DFT results

r²SCAN predicts that the point defect Zr_i^{0} in tetragonal Sc2ZrAl5 (I4/mmm, #139) (32-site supercell) has a DOS near EF (about ±0.4 eV) of 0.533 states/eV per atom.
PBEsol gives Li substituting for Ga in Mn2CoGa (F-43m) (1 in 8) (remark: doubtful) a DOS near EF (about ±0.4 eV) of 0.642 states/eV per atom, a DOS spin polarization near EF of 59.75 %, a cell spin magnetic moment of 14.46 μB and a largest single-site spin moment (m_max) of 2.792 μB.
PBEsol gives the point defect In_Ba^{0} in cubic BaPt4In (F-43m, #216) (24-site supercell) a DOS near EF (about ±0.4 eV) of 0.494 states/eV per atom.
HSE06 predicts that the point defect Fe_Co (site 1 of 2) in hexagonal NbWCo6 (P-6m2, #187) (1 out of 18) has a DOS near EF (about ±0.4 eV) of 0.475 states/eV per atom.
OFR2 predicts that the point defect Y_Sc in tetragonal Sc2ZnAl (P4/mmm, #123) (6.25% Y-doped) has a DOS near EF (about ±0.4 eV) of 0.606 states/eV per atom.
r2SCAN+SOC gives the point defect v_Ir^{0} (site 2 of 3) in orthorhombic Sc2Ir5B4 (Fmmm, #69) (33-site supercell) a DOS near EF (about ±0.4 eV) of 0.343 states/eV per atom.
r2SCAN+SOC predicts that Cd substituting for Pd (site 1 of 5) in MgPd14Sb (P4/mmm) (1 in 28) has a DOS near EF (about ±0.4 eV) of 0.985 states/eV per atom.
r2SCAN+SOC predicts that Na substituting for Sr in Ba4SrCa3 (P4/mmm) (1 in 4) has a DOS near EF (about ±0.4 eV) of 1.502 states/eV per atom.
PBEsol gives Pt substituting for Ni in Y12Ni6Sn (Im-3) (1 in 12) a DOS near EF (about ±0.4 eV) of 0.837 states/eV per atom.
N12 predicts that the point defect Ag_Bi in hexagonal Ti6ZnBi (P-6m2, #187) (1 out of 6) (remark: doubtful: the average over energy may be far from the value at the Fermi level itself, and can even change the other way) has a DOS near EF (about ±0.4 eV) of 1.307 states/eV per atom.
r²SCAN gives the point defect v_Zn^{0} in tetragonal IrRh6Zn (P4/mmm, #123) (32-site supercell) a DOS near EF (about ±0.4 eV) of 1.071 states/eV per atom.
PBEsol predicts that the point defect v_Ti^{0} in a sheet of GeTiTe3 (30-site supercell) has a DOS near EF (about ±0.4 eV) of 0.482 states/eV per atom, a cell spin magnetic moment of 0.000 μB and a largest single-site spin moment (m_max) of 0.000 μB.
LDA gives monoclinic Ta4Ti2SnPb (C2, #5) a DOS near EF (about ±0.4 eV) of 1.160 states/eV per atom.
r²SCAN predicts that Ni substituting for Pt in Mo6PtAg (Pm-3) (1 in 4) has a DOS near EF (about ±0.4 eV) of 0.897 states/eV per atom.
HSE06 predicts that the point defect v_Ga^{0} in tetragonal Ba3Ga2 (P4/mbm, #127) (40-site supercell) has a DOS near EF (about ±0.4 eV) of 0.928 states/eV per atom.
r²SCAN predicts that Ti2FeIr (Fm-3m) has a DOS near EF (about ±0.4 eV) of 0.513 states/eV per atom, a DOS spin polarization near EF of 38.13 % and a largest single-site spin moment (m_max) of 1.948 μB.